First-principles data

| compound | space group | case | theory | remark | result |
|---|---|---|---|---|---|
| Si2N2O | - | recoiling O atom, sinoite structure, axes c < b < a, bonded to 2 Si, 200-atom cell at 0 K, kicked about 3° off [100], 18° from pointing at a bonded neighbour, on a line that passes 0.5 Å from the Si atom 1.6 Å ahead, one trajectory after a recoil of 35.7 eV | r2SCAN molecular dynamics | - | ΔE_pot at 2.71 fs (relative to the pristine crystal) 11.88 eV; ΔE_pot at 3.84 fs (relative to the pristine crystal) 20.28 eV; ΔE_pot at 5.9 fs (relative to the pristine crystal) 11.41 eV; ΔE_pot at 8.6 fs (relative to the pristine crystal) 7.26 eV; ΔE_pot at 12.56 fs (relative to the pristine crystal) 11.59 eV; ΔE_pot at 19.15 fs (relative to the pristine crystal) 14.02 eV |
| cubic GaSb (gallium antimonide) | F-43m, No. 216 | Sb primary knock-on atom (PKA), bonded to 4 Ga, 144-atom cell at 0 K, kicked about 3° off [-1-1-1], 3° from pointing at a bonded neighbour, on a line that passes 0.1 Å from the Ga atom 2.6 Å ahead, one trajectory after a recoil of 8.29 eV | r²SCAN | not checked against measurements | trajectory's peak potential energy above that of the defect-free crystal 6.35 eV |